DFT results

amorphous InGaZnO4 with 6.9 OH per nm², band of the O-H stretch of weakly hydrogen-bonded OH bonded to two Zn (the higher in wavenumber of 2 such; one mode per cell) at the reacting site before the step O-MoO2Cl* + H2O → O-MoO2(OH)* + HCl (earlier: MoO2Cl2 binds at O-H and loses Cl as HCl), 1.2 nm² cell
functional: GGA-PBEsol
remark: not checked against measurements; one small patch, and a learned potential made the glass
infrared intensity per cell for polarization perpendicular to the surface: 33 km/mol

bare β-Si3N4(0001), band of the C-H stretch of CH3 bonded to Si (the higher in wavenumber of 2 such; one mode per cell) at the reacting site after the step SiMe3(NMe2) → SiMe3* + NMe2*, 1.5 nm² cell
functional: GGA-PBEsol
remark: not checked against measurements; the product may have lower forms; rough, from few k-points
integrated IR absorption intensity per cell, summed over both in-plane polarisations: 7.3 km/mol

saturated AlN(10-10) with one Al–OH bond per topmost Al and one N–H bond per topmost N, band of the antisymmetric C-H stretch of CH3 bonded to N (the lower in wavenumber of 2 such; 5 modes per cell) at the reacting site after the step O-H* + Hf(NMe2)4 → O-Hf(NMe2)3* + HNMe2, 0.9 nm² supercell
functional: r2SCAN+rVV10
remark: not checked against measurements; noisy force constants; the product may have lower forms
infrared intensity per cell for polarization perpendicular to the surface: 67 km/mol

amorphous HfO2 with a surface OH density of 6.7 nm⁻², band of the O-H stretch of hydrogen-bonded OH bonded to two Hf (the higher in wavenumber of 2 such; one mode per cell) at the reacting site after the step O-H* + MoO2Cl2 → O-MoO2Cl* + HCl, 1.2 nm² supercell
functional: GGA-PBEsol
remark: not checked against measurements; one small patch, and a learned potential made the glass; the product may have lower forms
infrared intensity per cell for polarization perpendicular to the surface: 41 km/mol